Calculations on the (100) surface of PdAu intermetallic [Pmma, no. 51] (11.7 Å thick film) with r2SCAN+SOC yield a work function of 5.31 eV.

With MEAM (force field), we obtain for the (110) surface of Mn₃Co₅Ni₂ intermetallic [P4/mmm, no. 123] (6.9 Å thick film) (remark: not the ground state) a surface energy of 1.90 J/m2.